Simulation summary

- amorphous Al$_{2}$O$_{3}$–HfO$_{2}$–ZrO$_{2}$–SiO$_{2}$ (30.7 mol% Al$_{2}$O$_{3}$, 26.1 mol% HfO$_{2}$, 24.8 mol% ZrO$_{2}$, 18.3 mol% SiO$_{2}$): r²SCAN+rVV10 (remark: a learned potential made the glass) Cahill-Pohl minimum thermal conductivity at 300 K 1.2 W/m-K, high-temperature limit of the Cahill-Pohl minimum thermal conductivity 1.4 W/m-K, v$_{L}$ 6.07 km s⁻¹, transverse sound velocity 3.28 km s⁻¹
- amorphous B78H22 at 1.967 g/cm³: r²SCAN+rVV10 (remark: a learned potential made the glass; the alloy has partly unmixed) Cahill-Pohl minimum thermal conductivity at 300 K 1.9 W/m-K, high-temperature limit of the Cahill-Pohl minimum thermal conductivity 3.7 W/m-K, v$_{L}$ 11.3 km s⁻¹, transverse sound velocity 7.01 km s⁻¹
- amorphous SiO$_{2}$–Li$_{2}$O (83 mol% SiO$_{2}$, 17 mol% Li$_{2}$O): r²SCAN+rVV10 (remark: a learned potential made the glass) Cahill-Pohl minimum thermal conductivity at 300 K 1.1 W/m-K, high-temperature limit of the Cahill-Pohl minimum thermal conductivity 1.3 W/m-K, v$_{L}$ 5.73 km s⁻¹, transverse sound velocity 3.46 km s⁻¹
- amorphous SiO$_{2}$–Al$_{2}$O$_{3}$–TiO$_{2}$–ZrO$_{2}$ (71.4 mol% SiO$_{2}$, 9.9 mol% Al$_{2}$O$_{3}$, 12.1 mol% TiO$_{2}$, 6.6 mol% ZrO$_{2}$): r²SCAN+rVV10 (remark: a learned potential made the glass) Cahill-Pohl minimum thermal conductivity at 300 K 1.0 W/m-K, high-temperature limit of the Cahill-Pohl minimum thermal conductivity 1.1 W/m-K, v$_{L}$ 5.50 km s⁻¹, transverse sound velocity 3.21 km s⁻¹